Calculated properties

- clean (111) surface of rhodium, C atom (in C2H6NSi; bonded to 3 H and N; one of 2 alike) of reacted SiH3(NMe2) (split into C2H6NSi (on Rh) and 3 × H (on Rh)), at a coverage of 1.01/nm²: r²SCAN ΔSCF on r²SCAN+rVV10 geometries (remark: not checked against measurements; other products may be lower; the hole is probably overscreened in this small cell; a charge-transfer final state, so the main line may lie higher) core-level C 1s binding-energy shift (relative to C bonded to 3 H and N in gaseous SiH3(NMe2), after adding the adsorbate-free surface's work function) -0.60 eV, final-state (screening) part of the C 1s shift (relative to C bonded to 3 H and N in gaseous SiH3(NMe2), after adding the adsorbate-free surface's work function) -1.66 eV
- gaseous Mn(allyl)2, name: bis(allyl)manganese: ωB97X-D3(BJ) (remark: a ground state's spin is unsure) distance from the Mn centre to the nearest ligand C atom 2.002 Å, center-to-ligand d_max(Mn–C) 2.160 Å, allyl-Mn-allyl angle 168 degrees
- A-type La2O3, O vacancy defect (Vac(O)), charge state 0, at the O site with 6 La neighbors at 2.73 Å: r²SCAN (remark: such values missed their lab check, which had only other elements) La 3d binding-energy shift from the defect-free crystal in the initial-state approximation (average of 6 atoms 2.8 Å from the defect center) -0.11 eV
- amorphous In-Ga-Zn-O (In:Ga:Zn = 2:1:2), In atom (bonded to 5 O; to 6 O without the defect; 2.37 Å from the defect) at an O vacancy (charge +2; the missing O was bonded to 2 In, 1 Ga and 1 Zn; nearest metals Zn at 2.0 Å, Ga at 2.4 Å, In at 2.4 Å, In at 2.4 Å and Zn at 3.2 Å): r²SCAN (remark: not checked against measurements; a learned potential made the glass; includes a lasting rearrangement of the glass; without the cell's charged background, about 0.2 eV higher per unit of positive charge; with the core hole its sign may differ) initial-state In 1s core-level shift (CLS) from the mean In binding energy in the defect-free film 0.21 eV, In 1s binding energy shift in the initial-state approximation, relative to the same atom without the defect 0.49 eV